Simulation summary

Within HSE, HfSiC2 (P63mc) (+1.6% biaxial strain in the (0001) plane) is found to have a computed smallest direct gap of 2.140 eV.
ordered Hf$_{0.25}$Zr$_{0.75}$Se$_{2}$ (R$\bar{3}$m, #166) was studied in MACE-MPA-0 (machine-learned potential), where its formation energy from the elements equals -1.10 eV/atom.
ordered Ga$_{0.2}$Al$_{0.8}$P (I$\bar{4}$m2, #119) (-0.5% biaxial strain in the (001) plane) was studied in GGA-PBE, where its total energy per atom referenced to zero strain equals 0.446 meV per atom and its avg. in-plane stress (+ = tension) equals -0.653 GPa.
Within GGA-PBE, RuCoNi2Si8 (R-3m) (+2.4% biaxial strain in the (11-20) plane) is found to have a length of lattice vector c of 39.23 Å, a crystal density of 4.982 g/cm^3, a mean NN distance of 2.360 Å, a shortest Si–neighbor distance in the first coordination shell of 2.326 Å, a largest Si–ligand distance in the first coordination shell of 3.110 Å and a strain component in the direction normal to (11$\bar{2}$0) of -2.530 %.
tantalum tungsten molybdenum selenide (TaWMo$_{2}$Se$_{8}$) (P$\bar{6}$m2, #187) (-1.5% biaxial strain in the (11-20) plane, other dimensions held) was studied in PBE+D3(BJ), where its density of states N(E) averaged over approximately E$_{F}$ ± 0.4 eV equals 0.206 states/eV per atom, its total energy per atom referenced to zero strain equals 4.323 meV per atom and its avg. in-plane stress (+ = tension) equals -2.243 GPa.
scandium gallium oxide (ScGaO$_{3}$) (Cm, #8) was studied in r²SCAN, where its atomic volume equals 11.2 A^3/atom.
Within MACE-MPA-0 (machine-learned potential), intermetallic Pd$_{2}$HgAg (C2/m, #12) (+1% biaxial strain in the (010) plane) is found to have an atomic volume of 17.5 A^3/atom.
TiReS$_{2}$Te$_{2}$ (P$\bar{6}$m2, #187) (at 1 GPa) was studied in r²SCAN+rVV10, where its atomic volume equals 21.9 A^3/atom.